Q: What does MS-B86bl give for Fe1 Mn4 (space group I4/m)?
A: The N(E) within ~0.4 eV of EF is 0.931 states/eV per atom and the max. atomic spin moment ms is 2.144 μ_B.